First-principles data

one Pb atom on free-standing pristine monolayer 1T-HfS2 by r²SCAN+rVV10 (remark: this method missed its lab check; may not be converged) → ΔE_TS for atom permeation, referenced to the gas-phase atom 3.17 eV, energy of the penetration transition state referenced to bulk Pb 6.27 eV